First-principles data

With r²SCAN, we obtain for an ultrathin sheet of GeBi2Te4 (-1% biaxial strain in its plane) (remark: doubtful) an E_vac − E_VBM of 5.22 eV. With GGA-PBE, we obtain for an ultrathin sheet of VS2 (+3% biaxial strain in its plane) an E_vac − E_VBM of 5.96 eV.